Simulation summary

C diffusing along the Σ7 (321) grain boundary with symmetric tilt about [$\bar{1}$11] in face-centred cubic Rh was studied in PBEsol (remark: the same calculation in r2SCAN missed its lab check), where its energy penalty for substitutional occupancy by C relative to its most stable state there equals 0.75 eV and its relative energy of interstitial C, referenced to the most stable C state there equals 0.00 eV.